Simulation summary

Calculations on Ga1 In3 P6 Sc2 (C222) with hybrid DFT (HSE06) yield an atomic volume of 24.9 Å3/atom.